Simulation summary

Crystal, Space group, Theory, Remark, Energy of mixing from HfTaPtS6 and TiTaPtS6 in the Cm structure [meV/atom]
ordered Hf0.5Ti0.5TaPtS6, "P1, No. 1", BEEF-vdW, doubtful: it includes the strain energy of another functional's geometry, -5.409